First-principles data

Q: What does LAK on r2SCAN geometries give for a Zn atom (bonded to 5 O; to 4 O without the defect; 3.55 Å from the defect) at an O vacancy holding one H (charge -1; as H on metal; the missing O was bonded to 1 In and 2 Ga; nearest metals Ga at 1.7 Å, Ga at 1.8 Å, In at 2.4 Å, Zn at 2.8 Å and Zn at 3.2 Å) in amorphous form of InGaZnO<sub>4</sub> (remark: such values missed their lab check; a learned potential made the glass; metals trap two of the electrons, and in HSE06 such forms are almost never as stable as charge +1)?
A: The ⁶⁷Zn quadrupole coupling constant (C_Q) is 34.7 MHz.

Q: What does HSE06 on r2SCAN geometries give for a Zn atom (bonded to 5 O at 1.95 to 2.50 Å) in amorphous 2:1:3 indium-gallium-zinc oxide (pristine structure from quench run 4) (remark: such values missed their lab check; a learned potential made the glass)?
A: The ⁶⁷Zn quadrupole coupling constant (C_Q) is 18.0 MHz.

Q: What does HSE06 on r2SCAN geometries give for a Zn atom (bonded to 4 O; 2.72 Å from the defect) at an O vacancy (charge 0; the missing O was bonded to 1 Ga and 3 Zn; nearest metals Ga at 1.6 Å, Zn at 1.7 Å, Zn at 1.8 Å, Zn at 2.7 Å and Zn at 3.0 Å) in amorphous In-Ga-Zn oxide (In:Ga:Zn = 1:3:6) (remark: such values missed their lab check; a learned potential made the glass)?
A: The ⁶⁷Zn quadrupole coupling constant (C_Q) is 27.6 MHz.

Task: estimate the r²SCAN result for a Zn atom (bonded to 4 O; 3.12 Å from the defect) at an O vacancy holding one H (charge +1; as H on metal; the missing O was bonded to 1 Ga and 2 Zn; nearest metals Zn at 1.7 Å, Zn at 1.9 Å, Ga at 2.4 Å, Zn at 2.8 Å and Zn at 2.8 Å) in amorphous Ga-Zn oxide (Ga:Zn = 1:5) (remark: such values missed their lab check; a learned potential made the glass).
Answer: ⁶⁷Zn quadrupole coupling constant (C_Q) 28.3 MHz and EFG asymmetry parameter η 0.09

Task: estimate the r²SCAN result for a Zn atom (bonded to 4 O; to 5 O without the defect; 1.80 Å from the defect) at an O vacancy (charge 0; the missing O was bonded to 1 In and 3 Zn; nearest metals Zn at 1.5 Å, Zn at 1.7 Å, Zn at 1.8 Å, In at 2.8 Å and In at 2.9 Å) in amorphous ternary oxide containing indium and zinc in a mole ratio of 1 to 2 (remark: such values missed their lab check; a learned potential made the glass).
Answer: ⁶⁷Zn quadrupole coupling constant (C_Q) -23.2 MHz and EFG asymmetry parameter η 0.18

Q: What does HSE06 on r2SCAN geometries give for a Zn atom (bonded to 4 O; 3.67 Å from the defect) at an O vacancy holding one H (charge +1; as H on metal; the missing O was bonded to 1 Ga and 3 Zn; nearest metals Ga at 1.7 Å, Zn at 2.2 Å, Zn at 2.3 Å, Zn at 2.6 Å and Zn at 3.4 Å) in amorphous Ga-Zn oxide (Ga:Zn = 1:2) (remark: such values missed their lab check; a learned potential made the glass)?
A: The ⁶⁷Zn quadrupole coupling constant (C_Q) is -11.6 MHz.

Q: What does r²SCAN give for a Zn atom (neighbours O at 1.88, 1.91, 2.01 and 2.31 Å; nearest metal Ga at 2.89 Å; 2.7 Å from the defect) at interstitial H (charge +1; as a hydroxyl; nearest metals Ga at 2.4 Å, Ga at 2.4 Å, Ga at 2.6 Å, Zn at 2.7 Å and Zn at 3.1 Å) in amorphous Ga-Zn oxide (Ga:Zn = 5:1) (remark: such values missed their lab check; a learned potential made the glass; the sign means little, as η is near 1)?
A: The ⁶⁷Zn quadrupole coupling constant (C_Q) is -38.0 MHz and the EFG asymmetry parameter η is 0.98.

Task: estimate the HSE06 on r2SCAN geometries result for a Zn atom (neighbours O at 1.98, 2.02, 2.02 and 2.49 Å; H at 1.71 Å; nearest metal Zn at 3.12 Å; 1.71 Å from the defect) at interstitial H (charge -1; as H on metal; nearest metals Zn at 1.7 Å, In at 1.9 Å, In at 2.8 Å, Zn at 2.8 Å and Zn at 2.9 Å) in amorphous ternary oxide containing indium and zinc in a mole ratio of 1 to 5 (remark: such values missed their lab check; a learned potential made the glass; usually not the lowest form at this charge).
Answer: ⁶⁷Zn quadrupole coupling constant (C_Q) 16.6 MHz and EFG asymmetry parameter η 0.43

Q: What does HSE06 on r2SCAN geometries give for a Zn atom (bonded to 5 O; 2.56 Å from the defect) at an O vacancy with one H 2.1 Å away (charge -1; as H on metal; the missing O was bonded to 1 Ga and 2 Zn; the metals nearest to the vacant site are Ga at 1.5 Å, Zn at 1.6 Å, Zn at 1.9 Å, Ga at 3.3 Å and Zn at 3.4 Å) in amorphous 1:1:4 indium-gallium-zinc oxide (remark: such values missed their lab check; a learned potential made the glass; it may ionize in a larger cell; metals trap two of the electrons, and in HSE06 such forms are almost never as stable as charge +1)?
A: The ⁶⁷Zn quadrupole coupling constant (C_Q) is 19.7 MHz.

Q: What does LAK on r2SCAN geometries give for a Zn atom (bonded to 4 O; 3.07 Å from the defect) at an O vacancy (charge +2; the missing O was bonded to 3 In and 1 Zn; nearest metals In at 2.0 Å, Zn at 2.2 Å, In at 2.2 Å, In at 2.9 Å and Zn at 3.1 Å) in amorphous 10:1:1 indium-gallium-zinc oxide (remark: such values missed their lab check; a learned potential made the glass; includes a lasting rearrangement of the glass)?
A: The ⁶⁷Zn quadrupole coupling constant (C_Q) is 17.6 MHz.

Q: What does HSE06 on r2SCAN geometries give for a Zn atom (bonded to 4 O at 1.89 to 2.06 Å) in amorphous ternary oxide containing gallium and zinc in a mole ratio of 1 to 1 (pristine structure from quench run 8) (remark: such values missed their lab check; a learned potential made the glass)?
A: The ⁶⁷Zn quadrupole coupling constant (C_Q) is 15.9 MHz.

Task: estimate the LAK on r2SCAN geometries result for a Zn atom (bonded to 4 O; to 3 O without the defect; 2.90 Å from the defect) at interstitial H (charge -1; as H on metal; nearest metals In at 1.7 Å, Zn at 2.7 Å, Zn at 2.9 Å, Ga at 3.3 Å and Ga at 3.8 Å) in amorphous 2:3:1 indium-gallium-zinc oxide (remark: such values missed their lab check; a learned potential made the glass; usually not the lowest form at this charge; includes a lasting rearrangement of the glass).
Answer: ⁶⁷Zn quadrupole coupling constant (C_Q) 32.1 MHz

Task: estimate the LAK on r2SCAN geometries result for a Zn atom (bonded to 4 O; 3.94 Å from the defect) at an O vacancy (charge +2; the missing O was bonded to 1 In and 3 Zn; nearest metals Zn at 2.4 Å, In at 2.4 Å, Zn at 2.5 Å, Zn at 2.7 Å and Zn at 2.9 Å) in amorphous In-Zn oxide (In:Zn = 1:3) (remark: such values missed their lab check; a learned potential made the glass; the sign means little, as η is near 1).
Answer: ⁶⁷Zn quadrupole coupling constant (C_Q) -22.6 MHz

Task: estimate the r²SCAN result for a Zn atom (neighbours O at 2.04, 2.04, 2.04 and 2.39 Å; H at 1.64 Å; nearest metal Ga at 2.92 Å; 1.64 Å from the defect) at an O vacancy holding one H (charge -1; as H on metal; the missing O was bonded to 1 In, 1 Ga and 1 Zn; nearest metals Ga at 1.6 Å, Zn at 1.7 Å, In at 2.5 Å, Zn at 3.2 Å and Ga at 3.2 Å) in amorphous 1:2:1 indium-gallium-zinc oxide (remark: such values missed their lab check; a learned potential made the glass; metals trap two of the electrons, and in HSE06 such forms are almost never as stable as charge +1).
Answer: ⁶⁷Zn quadrupole coupling constant (C_Q) -15.2 MHz and EFG asymmetry parameter η 0.40

Q: What does HSE06 on r2SCAN geometries give for a Zn atom (bonded to 4 O; 2.62 Å from the defect) at interstitial H (charge +1; as a hydroxyl; nearest metals Ga at 2.4 Å, Ga at 2.5 Å, Ga at 2.5 Å, Zn at 2.6 Å and In at 3.1 Å) in amorphous 1:3:2 indium-gallium-zinc oxide (remark: such values missed their lab check; a learned potential made the glass; the sign means little, as η is near 1)?
A: The ⁶⁷Zn quadrupole coupling constant (C_Q) is -14.7 MHz.

Task: estimate the HSE06 on r2SCAN geometries result for a Zn atom (bonded to 4 O; 3.35 Å from the defect) at interstitial H (charge -1; as a hydroxyl; nearest metals Zn at 2.5 Å, Ga at 2.5 Å, Zn at 2.6 Å, Ga at 2.7 Å and Zn at 2.8 Å) in amorphous In-Ga-Zn oxide (In:Ga:Zn = 1:1:2) (remark: such values missed their lab check; a learned potential made the glass; metals trap two of the electrons, and in HSE06 such forms are almost never as stable as charge +1; includes a lasting rearrangement of the glass).
Answer: ⁶⁷Zn quadrupole coupling constant (C_Q) -21.1 MHz

Q: What does HSE06 on r2SCAN geometries give for a Zn atom (bonded to 4 O; 3.28 Å from the defect) at an O vacancy holding one H (charge +1; as H on metal; the missing O was bonded to 1 In and 3 Zn; nearest metals In at 1.8 Å, Zn at 2.1 Å, Zn at 2.3 Å, Zn at 3.1 Å and Zn at 3.3 Å) in amorphous In-Zn oxide (In:Zn = 1:1) (remark: such values missed their lab check; a learned potential made the glass; includes a lasting rearrangement of the glass)?
A: The ⁶⁷Zn quadrupole coupling constant (C_Q) is 17.8 MHz.

Task: estimate the HSE06 on r2SCAN geometries result for a Zn atom (bonded to 4 O at 1.95 to 2.16 Å) in amorphous ternary oxide containing indium and zinc in a mole ratio of 2 to 1 (pristine structure from quench run 8) (remark: such values missed their lab check; a learned potential made the glass).
Answer: ⁶⁷Zn quadrupole coupling constant (C_Q) -24.5 MHz

Task: estimate the LAK on r2SCAN geometries result for a Zn atom (bonded to 5 O; to 6 O without the defect; 3.79 Å from the defect) at an O vacancy holding one H (charge -1; as H on metal; the missing O was bonded to 3 In; nearest metals In at 1.9 Å, In at 2.2 Å, In at 2.2 Å, Zn at 3.5 Å and Zn at 3.5 Å) in amorphous 3:1:2 indium-gallium-zinc oxide (remark: such values missed their lab check; a learned potential made the glass; it may ionize in a larger cell; metals trap two of the electrons, and in HSE06 such forms are almost never as stable as charge +1; includes a lasting rearrangement of the glass).
Answer: ⁶⁷Zn quadrupole coupling constant (C_Q) 21.8 MHz

Q: What does LAK on r2SCAN geometries give for a Zn atom (bonded to 3 O; 3.86 Å from the defect) at interstitial H (charge -1; as a hydroxyl; nearest metals Ga at 2.5 Å, Ga at 2.7 Å, Ga at 3.1 Å, Ga at 3.3 Å and Ga at 3.3 Å) in amorphous ternary oxide containing gallium and zinc in a mole ratio of 2 to 1 (remark: such values missed their lab check; a learned potential made the glass; metals trap two of the electrons; includes a lasting rearrangement of the glass)?
A: The ⁶⁷Zn quadrupole coupling constant (C_Q) is 46.3 MHz.

Task: estimate the LAK on r2SCAN geometries result for a Zn atom (bonded to 4 O; 3.33 Å from the defect) at an O vacancy with one H 2.2 Å away (charge -1; as H on metal; the missing O was bonded to 2 In and 1 Zn; the metals nearest to the vacant site are Zn at 1.7 Å, In at 2.0 Å, In at 2.4 Å, Zn at 2.9 Å and Ga at 3.5 Å) in amorphous 2:1:2 indium-gallium-zinc oxide (remark: such values missed their lab check; a learned potential made the glass; metals trap two of the electrons, and in HSE06 such forms are almost never as stable as charge +1).
Answer: ⁶⁷Zn quadrupole coupling constant (C_Q) -13.6 MHz

Task: estimate the HSE06 on r2SCAN geometries result for a Zn atom (neighbours O at 1.90, 1.95, 1.99 and 2.09 Å; nearest metal Zn at 2.89 Å; 2.65 Å from the defect) at interstitial H (charge +1; as a hydroxyl; nearest metals Zn at 2.5 Å, Zn at 2.5 Å, Zn at 2.5 Å, Zn at 2.6 Å and Zn at 2.8 Å) in amorphous 5:1:6 indium-gallium-zinc oxide (remark: such values missed their lab check; a learned potential made the glass; includes a lasting rearrangement of the glass).
Answer: ⁶⁷Zn quadrupole coupling constant (C_Q) 22.9 MHz and EFG asymmetry parameter η 0.64

Q: What does HSE06 on r2SCAN geometries give for a Zn atom (bonded to 4 O and 1 H; to 4 O without the defect; 1.83 Å from the defect) at an O vacancy holding one H (charge -1; as H on metal; the missing O was bonded to 1 In, 1 Ga and 1 Zn; nearest metals Zn at 1.9 Å, Ga at 1.9 Å, In at 2.2 Å, Ga at 3.2 Å and In at 3.7 Å) in amorphous 3:2:1 indium-gallium-zinc oxide (remark: such values missed their lab check; a learned potential made the glass; metals trap two of the electrons, and in HSE06 such forms are almost never as stable as charge +1)?
A: The ⁶⁷Zn quadrupole coupling constant (C_Q) is -13.2 MHz.